Simulation summary

ordered ZnSe0.5Te0.5 (I-42d) was studied in DFT (r2SCAN), where its average lattice thermal conductivity at 300 K equals 10.83 W/(m K), its lattice thermal conductivity perpendicular to the c axis at 300 K equals 10.85 W/(m K), its c-axis κ_lat at 300 K equals 10.79 W/(m K) and its Tr(κL)/3 at 300 K with zero isotopic mass variance equals 11.28 W/(m K).